Simulation summary

| Crystal | Symmetry | Case | Functional | Remark | Result |
|---|---|---|---|---|---|
| CrNbC | P2/m | - | PBE | - | near-Fermi-level density of states (DOS, window half-width ≈ 0.2 eV) 0.640 states/eV per atom |
| W<sub>5</sub>GeSi<sub>9</sub> | Imm2, orthorhombic | -2.4% uniaxial strain along [010] | PBEsol | - | near-Fermi-level density of states (DOS, window half-width ≈ 0.4 eV) 0.154 states/eV per atom; energy relative to the unstrained structure 9.666 meV per atom; stress along the uniaxial loading direction (positive for tension) -9.322 GPa |
| InB<sub>3</sub>N<sub>4</sub> | Pmm2, orthorhombic | - | LDA | - | computed VBM–CBM gap 0.00 eV |
| Al<sub>2</sub>BiLaO<sub>6</sub> | P-3m1, trigonal | - | r²SCAN | - | mean atomic volume 13.2 Å³/atom |
| SnGe | I212121 | -1.6% biaxial strain in the (001) plane | PBEsol | - | computed VBM–CBM gap 0.00 eV |
| PbSnNa<sub>2</sub>I<sub>6</sub> | P4/m, tetragonal | - | optB88-vdW | - | directionally averaged hole effective mass (harmonic mean) 0.205 m0 |
| B1 carborundum | - | +2% biaxial strain in the (001) plane | PET-OMat-S (machine-learned potential) | - | min. optical phonon freq. at Γ (imag. as negative) 285.8 cm-1 |
| FeRuBi<sub>2</sub>O<sub>6</sub> | R3, rhombohedral | +3% biaxial strain in the (0001) plane, other dimensions held | MACE-MPA-0 (machine-learned potential) | doubtful: the reference from which the result counts may be unsound | energy relative to the unstrained structure 8.307 meV per atom |
| NiSBr | - | isolated sheet, +3% uniaxial strain along a shortest lattice vector | PET-OMat-S (machine-learned potential) | - | energy relative to the unstrained structure 5.578 meV per atom; uniaxial stress (tension positive) 2.218 N/m |
| NbTiBa<sub>2</sub>S<sub>6</sub> | P-3m1, trigonal | - | MACE-MPA-0 (machine-learned potential) | - | elastic tensor component C<sub>11</sub> 85.68 GPa; elastic tensor component C<sub>12</sub> 36.04 GPa; elastic tensor component C<sub>13</sub> 28.84 GPa; elastic tensor component C<sub>33</sub> 119.2 GPa; elastic tensor component C<sub>44</sub> 0.32 GPa |
| SrCaNCl | R3m | - | r²SCAN | - | direction-averaged optical dielectric constant 4.284 |
| Ge2Bi2S2Te3 | Cm | - | r²SCAN | - | heat of formation -0.12 eV per atom |